Computed values

crystal, theory, remark, harmonic free energy of adsorption at 10 Pa (200 °C) [eV], harmonic free energy of adsorption at 10 Pa (300 °C) [eV], harmonic free energy of adsorption at 10 Pa (400 °C) [eV]
MoOBr3 on the (110) surface of molybdenum, optB88-vdW//rev-vdW-DF2, the same calculation in rev-vdW-DF2 missed its lab check on binding energies, -4.28, -3.98, -3.67